DFT results

p(2×2) asymmetric-dimer phase of bare Si(100), gain peak (mostly the wag of CH2 bonded to C and N) in the infrared difference spectrum (after less before, reacting groups only, field normal to the surface, 20 cm-1 line width) of the step Hf(NEtMe)4 → Hf(NEtMe)3* + NEtMe*, cell area 1.2 nm² / r2SCAN+rVV10 (remark: the product may have lower forms) / harmonic frequency ω 1385 cm⁻¹
rutile GeO2 (P42/mnm) doped with Ce on 6.25% of the Ge sites (2.2×10²¹ cm⁻³), periodic neutral doping, host r2SCAN lattice, site symmetry 2/m 2/m 2/m, without spin-orbit coupling / LAK on r2SCAN geometries (remark: not checked against measurements; another form is close in energy, and other methods may prefer it) / mean energy of the Ce f level in the conduction band (above the valence band edge) 3.45 eV / bottom of the Ce f level in the conduction band (above the valence band edge) 3.13 eV / top of the Ce f level in the conduction band (above the valence band edge) 4.03 eV / filling of the Ce f level in the conduction band 0.0 % / share on Ce of the Ce f level in the conduction band 92 %
activated complex through which H2O oxidatively adds to Pt(CH3)2(CO) in the gas phase to yield PtH(CH3)2(OH)(CO), on the singlet potential energy surface / ωB97X-D3(BJ) / length of the O-H bond being cleaved 1.72 Å / Mayer bond order of the scissile oxygen–hydrogen bond 0.21 / d(Pt–O) of the forming bond 2.08 Å / Mayer bond order of the developing platinum–oxygen bond 0.61 / d(Pt–H) of the forming bond 1.53 Å / Mayer bond order of the developing platinum–hydrogen bond 0.82
wurtzite GaN in P63mc, Ge on Ga's site next to a vacancy of N, net spin 1 μB at charge +1 and 0 μB at charge 0 / DD-r2SCAN (remark: such values missed their lab check) / vertical emission energy for recombination of a conduction band electron with the defect in charge state +1 0.31 eV / vertical excitation energy from the defect level to the CBM, initial charge state 0 1.53 eV / vertical emission energy for radiative capture of a hole by the defect in charge state 0 2.16 eV / vertical valence-band-to-defect transition energy, initial charge +1 3.38 eV
the gas-phase oxidative addition Rh(CH2CHCH2)(CO)2 + H2S → RhH(CH2CHCH2)(SH)(CO)2 / ωB97M-V//ωB97X-D3(BJ) (remark: this method missed its lab check on activation energies) / activation enthalpy at 298 K relative to the separated reactants on the singlet surface 62.0 kJ mol⁻¹
4H-silicon carbide, Cl at the C position adjacent to Al at the Si position (ClC–AlSi), 4H polytype, charge +1, spin 1/2, on the hexagonal site of C and the hexagonal site of Si, about Cs symmetry, nucleus: Si with 4 C at 1.89 to 1.91 Å and 1 Si at 2.64 Å, 2.64 Å from the atom with the most spin / PBEsol on HSE06 geometries (remark: rough, as it's sensitive to the k-mesh; the isotropic part lacks core polarization) / ²⁹Si Fermi contact term -1.03 MHz / anisotropic ²⁹Si hyperfine constant b (A∥ = a + 2b) -1.42 MHz
H2O adsorbed on Si-terminated PtSi(011) (axes b < a < c) precovered with 15.8 Si per nm², 1.58 nm² cell / optB88-vdW//rev-vdW-DF2 (remark: the same calculation in rev-vdW-DF2 missed its lab check on clean surfaces; the surface itself rearranges; the search may have missed a lower arrangement of the layer) / energy of adsorption (negative = exothermic) -0.31 eV / change in E_ads with respect to the pristine surface (positive = less strongly bound) 0.19 eV
wurtzite aluminum nitride, Al-site vacancy adjacent to B at the Al position (VAl–BAl), charge -1, spin 1, about C1 symmetry, nucleus: Al with 4 N at 1.87 to 1.93 Å, 3.02 Å from the atom with the most spin / HSE06 (remark: the isotropic part lacks core polarization) / ²⁷Al isotropic hyperfine coupling constant -14.6 MHz / ²⁷Al anisotropic hyperfine constant b (A∥ = a + 2b) 0.49 MHz
Mn occupying a Si site at the coincidence-site-lattice Σ5 (210)[001] symmetric tilt boundary in fluorite NiSi2, 1 solute atom per 1.30 nm² / RPBE (remark: not checked against measurements; the cut leaves faces that lie above the crystal's plain ones) / Rice-Wang change in cleavage work per impurity atom (negative when embrittling), impurity at its minimum-energy site on either cleaved surface 0.19 eV
α-cristobalite SiO2(101) with a single-silanol density of 4.9 nm⁻², band of the antisymmetric Hf-Cl stretch of Cl bonded to Hf (mixed with the torsion of OH bonded to Si; one mode per cell) at the reacting site before the step O-HfCl3* + H2 → O-HfHCl2* + HCl (earlier: HfCl4 binds at O-H and loses Cl as HCl), cell area 1.6 nm² / rev-vdW-DF2 / mean bond distance of the stretching bonds 2.372 Å
Ti (titanium) in P63/mmc, (1 1 -2 11) surface, stepped surface with (0001) terraces, unreconstructed / LDA on rescaled PBEsol geometries (remark: not checked against measurements) / electron work function 4.02 eV
amorphous gallium-zinc oxide (1:1 Ga:Zn), Zn atom (neighbours O at 1.88, 1.98 and 2.27 Å; nearest metal Zn at 2.66 Å; 2.97 Å from the defect) with the most spin in its sphere at an O vacancy holding one H (charge 0; as H on metal; the missing O was bonded to 1 Ga and 3 Zn; nearest metals Zn at 1.9 Å, Zn at 2.1 Å, Ga at 2.1 Å, Zn at 3.0 Å and Ga at 3.3 Å) / LAK on r2SCAN geometries (remark: a learned potential made the glass; the structure isn't a minimum in HSE06; it may ionize in a larger cell; this form is never the stable one in HSE06) / s-orbital spin population in the atom's PAW sphere 0.137 electrons / p-orbital spin population in the atom's PAW sphere 0.063 electrons / net spin of d character in the atom's projector augmented-wave sphere -0.015 electrons